Calculated properties

## Al/Rh(110) (single adatom)
transition-state theory on PBEsol results
remark: the same calculation in r2SCAN+rVV10 missed its lab check on barriers
hop frequency per pathway in the easiest direction at 25 °C: 3.9e+07 s⁻¹
hop frequency per pathway in the easiest direction at 100 °C: 3.8e+08 s⁻¹
hop frequency per pathway in the easiest direction at 250 °C: 5e+09 s⁻¹
hop frequency per pathway in the easiest direction at 400 °C: 2.1e+10 s⁻¹

## gaseous SiH2Me, name: dihydrido(methyl)silicon
binary-encounter-Bethe (BEB) theory on G0W0 levels//ωB97X-D3(BJ) results
remark: not checked against measurements
electron collisional ionisation rate coefficient in a Maxwellian plasma with kT_e = 2 eV: 3.4e-16 m³/s
electron collisional ionisation rate coefficient in a Maxwellian plasma with kT_e = 3 eV: 2.3e-15 m³/s
electron collisional ionisation rate coefficient in a Maxwellian plasma with kT_e = 5 eV: 1.3e-14 m³/s
electron collisional ionisation rate coefficient in a Maxwellian plasma with kT_e = 10 eV: 6.2e-14 m³/s

## scission of the germanium–oxygen bond in Ge(OH)₂F-OSiH₃ (a molecular model for the oxide of SiGe) by H₃PO₄ in water, 3 further explicit waters, etchant at 1 mol/L, associative path
r2SCAN-D4/SMD//B3LYP-D4 results
remark: this method missed its lab check
relative Gibbs energy of intermediate 1 (adduct, 25 °C, separated reactants = 0): -21.0 kJ mol⁻¹

## SiO₂ on the polar planes of GaN, N vacancy (charge 0; spin moment 1 μB; 1.3 Å into the GaN from the interface at the Ga face (0001) of GaN; nearest its centre are O at 0.2 Å, Ga at 2.0 Å and Ga at 2.0 Å) in a stack
PBEsol on HSE06 geometries results
remark: atoms' shifts narrowly missed their lab check; one small model of the interface; atoms move off their sites
defect-induced initial-state N 1s binding-energy shift for one atom 3.3 Å from the defect center (higher-valued of 2 site types at that distance): 0.15 eV
initial-state contribution to the defect-induced Ga 2p binding-energy shift of an atom 3.6 Å from the defect's center: -0.35 eV